First-principles data

PBEsol predicts that TiTa2Ru3 (P4/mmm) has a density of states within about 0.2 eV of the Fermi level of 0.883 states/eV per atom, a shear modulus (Hill average) of 90.81 GPa, a Young's modulus (Hill average) of 244.1 GPa, an elastic constant C11 of 405.5 GPa, an elastic constant C12 of 168.1 GPa and an elastic constant C13 of 212.1 GPa.
SevenNet-l3i5 (machine-learned potential) gives ZrHfC (#160) a bulk modulus of 120 GPa.
r2SCAN predicts that Li (#229) (starting from a body-centered cubic lattice) has a phonon-limited resistivity at 300 K of 9.9 μΩ cm. Measurements on Li (Im-3m) find a resistivity of 9.47 μΩ cm (298 K).
PBEsol predicts that RhCuAl₂ (#123) has a lowest optical phonon at the zone centre (negative if imaginary) of 133.2 cm⁻¹, a resistivity from phonons at 300 K (in the basal plane) of 11.31 μΩ cm, a resistivity from phonons at 300 K (along c) of 8.777 μΩ cm and an electrons' mean free path at 300 K of 16.48 nm.